Computed values

[DFT-r2SCAN] WMo3N2 (#115), V_W⁰, 24 atoms per supercell, pure elements as reference: formation energy = 0.7 eV
[DFT-PBEsol] In3AlAs2Sb2 (Amm2), neutral Sb-on-Al antisite, 32-atom cell, from the pure elements: formation energy = 1.3 eV
[DFT-PBEsol] ScGaN2 (#12), V_Ga⁰, 32 atoms per supercell, pure elements as reference: formation energy = 5.2 eV
[DFT-HSE06] CuSnBi (#216), Bi_Sn⁰, 24 atoms per supercell, pure elements as reference (remark: doubtful: it includes the strain energy of another functional's geometry): formation energy = 0.1 eV
[DFT-PBEsol] Ti3Ga5 (#47), V_Ga⁰ (site 4 of 4), 32-atom supercell, Ga-rich conditions: formation energy = 2.0 eV
[DFT-PBEsol] Ca2HfZrSb4 (#10), Zr_Hf⁰, 32 atoms per supercell, pure elements as reference: formation energy = -0.3 eV
[SevenNet-0 (machine-learned potential)] Cs2Li2HfSe4 (#21), Hf_i⁰, 36 atoms per supercell, pure elements as reference: formation energy = -0.4 eV
[DFT-r2SCAN] CoPd6Zn (P4/mmm), neutral Co vacancy, 32-atom cell, from the pure elements: formation energy = 1.2 eV